First-principles data

crystal; functional; remark; hopping diffusion barrier in the easiest direction [eV]
single Pt adatom on a 1-ML pseudomorphic Pt film on W(110); r²SCAN+rVV10; "not checked against measurements; the added element's arrangement is assumed"; 0.406
lone Ru adatom on the Pt-alloyed Cu(111) surface, with Pt in 25% of top-layer sites; r²SCAN+rVV10; "not checked against measurements; the added element's arrangement is assumed"; 0.137